Calculated properties

Crystal; Symmetry; System; Method; Remark; Result
FeSeS; Pmn21; -; r²SCAN+rVV10; -; "shear elastic modulus 119 GPa; elastic modulus (E) 279 GPa"
AuIn₄Te₂; P3̄m1, No. 164; -; r²SCAN+rVV10; -; "volumetric mass density 7.23 g/cm3; energy above the convex hull of competing phases 145 meV/atom; cohesive energy per atom 3.00 eV atom⁻¹; electronic DOS g(E_F) 0.39 per eV per atom"
Zr₃TeSe₂; P6̄2m, No. 189; -; r²SCAN; -; volume 21.5 Å³ per atom
ZnPd₃Se₄(211) slab; P4̄3n, No. 218; -; r²SCAN; -; surface energy σ 0.73 J m-2
tetragonal perovskite PbVO₃; -; temperature: 300; r²SCAN+U; without scattering by spins; "largest principal value of the r2SCAN+U BTE lattice thermal conductivity tensor at 300 K 13.38 W/(m·K); κ_l,avg (300 K, isotopically pure, BTE, r²SCAN+U) 11.55 W/(m·K); a-axis lattice thermal conductivity κ_lat at 300 K (r2SCAN+U, phonon BTE) 13.38 W/(m·K); r2SCAN+U phonon thermal conductivity in the b direction at 300 K from the Boltzmann transport equation 13.38 W/(m·K); c-axis lattice thermal conductivity at 300 K from the Boltzmann transport equation with r2SCAN+U 7.79 W/(m·K)"
AlCrV₂O₈; P1̄, No. 2; -; r²SCAN+U; -; calculated electronic band gap 1.79 eV
NbPtGe(112) slab; Pnma, No. 62; -; r²SCAN; -; E_vac − E_F 4.78 eV
Dy2O3; Ia-3; -; r²SCAN; 4f moments left out; magnetic moment 0.00 μ_B/atom
La₃BiPd₄O₁₀; Pm, No. 6; -; Meep, on r²SCAN with the gap of HSE06; -; "wire-grid polarisation extinction ratio for 193 nm light 39.2 dB; wire-grid polarizer transmittance at 193 nm 26 %"
scheelite-type LiScF₄; -; -; r²SCAN; -; "shear elastic modulus 34 GPa; elastic modulus (E) 91 GPa"
sulvanite-type Cu₃VTe₄(211) slab; P4̄3m, No. 215; -; r²SCAN; may be polar; surface energy σ 0.55 J m-2
Mg₂Zn₂Si₃As₆S; P1, No. 1; -; r²SCANh; -; calculated electronic band gap 2.40 eV
LaCuSi₃; I4mm, No. 107; -; linear response in r²SCAN; -; electron-phonon mass enhancement parameter λ at the r2SCAN level 0.68
ScBe₂C₂; P3̄m1, No. 164; spin-orbit: if heavy; r²SCAN; -; "ρ_ph(300 K) along the best-conducting direction (r2SCAN, SOC-corrected where applicable) 10.73 μΩ cm; maximum-to-minimum directional resistivity ratio from r2SCAN with any spin-orbit coupling correction 1.18; electron-phonon resistivity at 77 K in the Ziman approximation 0.25 μΩ cm; (1/ρ)(dρ/dT) of the phonon-limited resistivity at 300 K in r2SCAN with any SOC correction 0.586 % per K; r2SCAN Drude scattering time τ of electrons at 300 K, including any SOC correction 13.6 fs; plasma frequency ω_p (r²SCAN, with any spin-orbit correction) 5.64 eV"
CClF₃; R3m, No. 160; -; r²SCAN+rVV10; -; "volumetric mass density 2.20 g/cm3; energy above the convex hull of competing phases 24 meV/atom; cohesive energy per atom 3.92 eV atom⁻¹"
CsRbHfO₃; C2/c, No. 15; -; r²SCAN; -; heat of formation -2.68 eV atom⁻¹